r²SCAN predicts that Sc<sub>2</sub>MgRh in Fm-3m, cubic has an Im ε<sub>inter</sub> at ħω = 0.5 eV of 40, an Im ε<sub>inter</sub> at ħω = 0.75 eV of 36, an Im ε<sub>inter</sub> at ħω = 1 eV of 21, an Im ε<sub>inter</sub> at ħω = 1.25 eV of 16, an Im ε<sub>inter</sub> at ħω = 1.5 eV of 10 and an Im ε<sub>inter</sub> at ħω = 2 eV of 10.
r²SCAN predicts that Nd<sub>2</sub>Tl in P6<sub>3</sub>/mmc, hexagonal has an Im ε<sub>inter</sub> at ħω = 0.5 eV of 34, an Im ε<sub>inter</sub> at ħω = 0.75 eV of 34, an Im ε<sub>inter</sub> at ħω = 1 eV of 27, an Im ε<sub>inter</sub> at ħω = 1.25 eV of 28, an Im ε<sub>inter</sub> at ħω = 1.5 eV of 22 and an Im ε<sub>inter</sub> at ħω = 2 eV of 17.
r²SCAN gives Cu3Au-type PaIr<sub>3</sub> an Im ε<sub>inter</sub> at ħω = 0.5 eV of 6.1, an Im ε<sub>inter</sub> at ħω = 0.75 eV of 19, an Im ε<sub>inter</sub> at ħω = 1 eV of 43, an Im ε<sub>inter</sub> at ħω = 1.25 eV of 41, an Im ε<sub>inter</sub> at ħω = 1.5 eV of 26 and an Im ε<sub>inter</sub> at ħω = 2 eV of 21.
r²SCAN predicts that SrAu<sub>4</sub>In in F-43m, cubic has an Im ε<sub>inter</sub> at ħω = 0.5 eV of 18, an Im ε<sub>inter</sub> at ħω = 0.75 eV of 30, an Im ε<sub>inter</sub> at ħω = 1 eV of 51, an Im ε<sub>inter</sub> at ħω = 1.25 eV of 36, an Im ε<sub>inter</sub> at ħω = 1.5 eV of 28 and an Im ε<sub>inter</sub> at ħω = 2 eV of 17.
r²SCAN+rVV10 gives Sr<sub>2</sub>SbAs<sub>2</sub> in P4/mbm, tetragonal an Im ε<sub>inter</sub> at ħω = 3 eV of 6.5 and an Im ε<sub>inter</sub> at ħω = 5 eV of 7.6.
r²SCAN gives Zr<sub>3</sub>Co<sub>3</sub>Ga in Cmcm, orthorhombic an Im ε<sub>inter</sub> at ħω = 0.5 eV of 69, an Im ε<sub>inter</sub> at ħω = 0.75 eV of 59, an Im ε<sub>inter</sub> at ħω = 1 eV of 46, an Im ε<sub>inter</sub> at ħω = 1.25 eV of 34, an Im ε<sub>inter</sub> at ħω = 1.5 eV of 31 and an Im ε<sub>inter</sub> at ħω = 2 eV of 26.
r²SCAN gives TiFe2Ir in F-43m an Im ε<sub>inter</sub> at ħω = 0.5 eV of 80, an Im ε<sub>inter</sub> at ħω = 0.75 eV of 79, an Im ε<sub>inter</sub> at ħω = 1 eV of 70, an Im ε<sub>inter</sub> at ħω = 1.25 eV of 35, an Im ε<sub>inter</sub> at ħω = 1.5 eV of 30 and an Im ε<sub>inter</sub> at ħω = 2 eV of 22.
r²SCAN gives Ni<sub>2</sub>Cu<sub>2</sub>AuZn<sub>2</sub> in C2/m, monoclinic an Im ε<sub>inter</sub> at ħω = 0.5 eV of 42, an Im ε<sub>inter</sub> at ħω = 0.75 eV of 26, an Im ε<sub>inter</sub> at ħω = 1 eV of 22, an Im ε<sub>inter</sub> at ħω = 1.25 eV of 20, an Im ε<sub>inter</sub> at ħω = 1.5 eV of 18 and an Im ε<sub>inter</sub> at ħω = 2 eV of 17.
r²SCAN predicts that InNb6S8 in P-3 has an Im ε<sub>inter</sub> at ħω = 3 eV of 10 and an Im ε<sub>inter</sub> at ħω = 5 eV of 11.
r²SCAN gives LaIrGe in P63/mmc an Im ε<sub>inter</sub> at ħω = 0.5 eV of 60, an Im ε<sub>inter</sub> at ħω = 0.75 eV of 49, an Im ε<sub>inter</sub> at ħω = 1 eV of 37, an Im ε<sub>inter</sub> at ħω = 1.25 eV of 19, an Im ε<sub>inter</sub> at ħω = 1.5 eV of 13 and an Im ε<sub>inter</sub> at ħω = 2 eV of 13.
r²SCAN predicts that Ti2PtAl in Immm has an Im ε<sub>inter</sub> at ħω = 0.5 eV of 69, an Im ε<sub>inter</sub> at ħω = 0.75 eV of 31, an Im ε<sub>inter</sub> at ħω = 1 eV of 29, an Im ε<sub>inter</sub> at ħω = 1.25 eV of 22, an Im ε<sub>inter</sub> at ħω = 1.5 eV of 18 and an Im ε<sub>inter</sub> at ħω = 2 eV of 18.
r²SCAN+rVV10 predicts that YCI in C2/m has an Im ε<sub>inter</sub> at ħω = 0.5 eV of 23, an Im ε<sub>inter</sub> at ħω = 0.75 eV of 14, an Im ε<sub>inter</sub> at ħω = 1 eV of 4.9, an Im ε<sub>inter</sub> at ħω = 1.25 eV of 2.7, an Im ε<sub>inter</sub> at ħω = 1.5 eV of 1.4 and an Im ε<sub>inter</sub> at ħω = 2 eV of 0.66.